Computed values

* tungsten molybdenum rhenium sulfide (WMo2ReS8), nanosheet: LDA (remark: doubtful) DOS within ~0.4 eV of E<sub>F</sub> 0.354 states/eV per atom
* titanium tantalum carbide (TiTaC) (space group Imma): r²SCAN DOS within ~0.4 eV of E<sub>F</sub> 0.573 states/eV per atom
* Si2CGe (space group P-4m2): r²SCAN DOS within ~0.4 eV of E<sub>F</sub> 0.117 states/eV per atom
* Ga<sub>2</sub>AsI (space group Cm): LDA DOS within ~0.4 eV of E<sub>F</sub> 0.164 states/eV per atom